{"formula": "the reaction CH3CH(CH3)OH* → CH3CH(CH2)OH* + H* on Rh(111) precovered with 2.5 Me-amd per nm²", "case": "1.57 nm² cell, Me-amd: N,N'-dimethylacetamidinate", "xc": "RPBE//rev-vdW-DF2", "remark": "the reactant is unbound in this method, so this means little", "energy barrier for the surface reaction from the adsorbed initial state [eV]": 1.28}